Simulation summary

A 2D sheet of SnO (tin(II) oxide) (uniaxial strain of +2% parallel to the shortest primitive vector) was studied in LDA, where its theoretical smallest direct gap equals 3.180 eV.
Within r2SCAN, Bi1 Ga1 Ge1 Se4 (#119) is found to have a N(EF) of 0.217 states/eV per atom.
Within MACE-MPA-0 (machine-learned potential), Ge1 Mn5 Ni1 Sn1 (#38) (remark: without LO-TO splitting) is found to have an ω_max(Γ) of 234 cm^-1.
Within GW (G0W0 from LDA), zinc-blende indium monophosphide (#216) (-0.75% axial strain in the [110] direction) is found to have a theoretical smallest direct gap of 1.148 eV. When unstrained InP (zincblende, F-43m) is measured, the band gap is 1.42 eV (direct).
Within AM05, Ge1 Hg1 Mg1 O3 (#25) (12 GPa) (remark: doubtful) is found to have a DOS within ~0.4 eV of EF of 0.053 states/eV per atom.
Within PBEsol, V1 W3 (#65) (+2.4% biaxial strain in (010), no Poisson relaxation) is found to have a lowest q = 0 optical phonon frequency ν_opt (minus sign if imaginary) of 87.55 cm^-1.
Au3 Mn2 Ni3 (#115) was studied in PBEsol, where its ΔEf equals -0.04 eV atom⁻¹.
Ge4S2SeTe (Cm) was studied in rev-vdW-DF2, where its theoretical electronic band gap equals 0.79 eV.
S5 Se3 W4 (#156) (under biaxial strain of -2% in the (0001) plane) was studied in GFN1-xTB (tight binding), where its atomic volume equals 17.1 Å^3/atom.
Within LAK, NbW6 (Fmmm) (-1% uniaxial strain along [100]) (remark: doubtful: the k-mesh, or the interpolation on it, may be too coarse) is found to have a DOS within ~0.2 eV of EF of 0.352 states/eV per atom.
Within EAM (force field), Co1 Fe1 Ni2 (#51) (under biaxial strain of +0.8% in the (001) plane) is found to have an atomic volume of 11.3 Å^3/atom.
Within PBE0@PBE, Li4GeO4 (lithium orthogermanate) (#2) (under biaxial strain of +2% in the (001) plane) is found to have a theoretical smallest direct gap of 6.655 eV.